Simulation summary

crystal; symmetry; system; method; remark; result
FeIr4; I4/m; compare: elements; BEEF-vdW; -; "energy of formation ΔE_f at the BEEF-vdW level -0.060 eV/atom; standard deviation σ_BEEF of the formation energy E_f 0.028 eV/atom"
rhombohedral BaAl2O(BO3)2; R32; compare: mixture; BEEF-vdW; -; "energy of formation ΔE_f at the BEEF-vdW level -2.876 eV/atom; standard deviation σ_BEEF of the formation energy E_f 0.296 eV/atom; spread of ΔE = E − E(competing-phase mixture) 20 meV atom⁻¹; fraction of the ensemble in which it is lower in energy than the mixture of competing phases 69 %"
NbPS; Immm; compare: mixture; BEEF-vdW; -; "energy of formation ΔE_f at the BEEF-vdW level -0.814 eV/atom; standard deviation σ_BEEF of the formation energy E_f 0.099 eV/atom; spread of ΔE = E − E(competing-phase mixture) 20 meV atom⁻¹; fraction of the ensemble in which it is lower in energy than the mixture of competing phases 0.00 %"
orthorhombic NaAlTiO4; Pmc21; compare: mixture; BEEF-vdW; -; "energy of formation ΔE_f at the BEEF-vdW level -2.773 eV/atom; standard deviation σ_BEEF of the formation energy E_f 0.306 eV/atom; spread of ΔE = E − E(competing-phase mixture) 12 meV atom⁻¹; fraction of the ensemble in which it is lower in energy than the mixture of competing phases 0.00 %"
tetragonal Nb4N5; I4/m; compare: mixture; BEEF-vdW; -; "energy of formation ΔE_f at the BEEF-vdW level -0.965 eV/atom; standard deviation σ_BEEF of the formation energy E_f 0.214 eV/atom; spread of ΔE = E − E(competing-phase mixture) 11 meV atom⁻¹; fraction of the ensemble in which it is lower in energy than the mixture of competing phases 1 %"
beta-KSiH3; Pnma; compare: mixture; BEEF-vdW; relaxed again to a volume 9% larger than its try's; "energy of formation ΔE_f at the BEEF-vdW level -0.145 eV/atom; standard deviation σ_BEEF of the formation energy E_f 0.092 eV/atom; spread of ΔE = E − E(competing-phase mixture) 21 meV atom⁻¹; fraction of the ensemble in which it is lower in energy than the mixture of competing phases 24 %"
orthorhombic YRuB2; Pnma; compare: mixture; BEEF-vdW; -; "energy of formation ΔE_f at the BEEF-vdW level -0.602 eV/atom; standard deviation σ_BEEF of the formation energy E_f 0.058 eV/atom; spread of ΔE = E − E(competing-phase mixture) 54 meV atom⁻¹; fraction of the ensemble in which it is lower in energy than the mixture of competing phases 63 %"